crystal; symmetry; system; method; remark; result
W2RhCu; I4/mmm; -; vdW-DF-cx; -; formation energy per atom 0.17 eV/atom
Ti4MoWAl6; C2/m; +0.8% uniaxial strain along [010]; optB88-vdW; -; computed bandgap 0.00 eV
ordered Mg0.2Cd0.8S; R3m; -; PBEsol; doubtful; εs 9.1
ordered Sc0.25In0.25Al0.5N; P2/m; biaxially strained by +1% in the (001) plane; HSE06; -; computed bandgap 3.09 eV
ordered AlP0.2Sb0.8; I-4; (001) plane strained biaxially by +2.4%, remaining dimensions unchanged; PET-OMAD-S (machine-learned potential); -; "strain energy per atom 11.57 meV atom⁻¹; mean in-plane stress σ∥ (positive = tensile) 2.715 GPa"
AlGeO3; P-31m; at 5 GPa; G0W0+BSE; -; index of refraction at 589 nm (excitons included) 1.806
BaAu2Ga2; I4/mmm; -; HSE12; without LO-TO splitting; highest optical phonon frequency at Γ 163 cm⁻¹
ZnSc2InN; P4/mmm; with the lattice vectors of MgSc2InN; HSE06; -; DOS within ~0.2 eV of EF 0.161 states/eV per atom